First-principles data

According to r2SCAN, Sc₂Co₃Sn (space group P6₃/mmc) has an electrons per atom (filled shells, Sn 5p) of 3.5 and a band centre from the Fermi level (filled shells, Sn 5p) of -3.47 eV.